Simulation summary

ordered Zr0.5Ti0.5Br, two-dimensional structure, two layers, parallel, Br over Ti by PBE+D3(BJ) -> lattice constant a 3.339 Å, mean distance to the nearest neighbour 2.686 Å, height between the outermost atoms 15.39 Å, spacing of the two layers' centres 9.325 Å
TaSe2 (tantalum diselenide), two-dimensional structure, two layers, parallel, Se over a hollow by PBE+D3(BJ) -> lattice constant a 3.431 Å, mean distance to the nearest neighbour 2.598 Å, height between the outermost atoms 9.663 Å, spacing of the two layers' centres 6.294 Å